Computed values

gallium dangling bond back-bonded to three arsenic atoms near the interface of HfO2 with the (110) surface of GaAs, 1.0 Å into the GaAs from interface 2, the lower (110) face of GaAs against HfO2, total charge +1, reaction: Ga-H + H on an anion → bare Ga + H2 by HISS (remark: one path at one site in one model; not checked against measurements) => saddle-point energy referenced to the lone neutral dangling bond, a free H2 molecule and a hole at the GaAs VBM -0.62 eV, final-state energy EFS measured from the separated neutral dangling bond, gas-phase H2 and hole at the top of the GaAs valence band -1.17 eV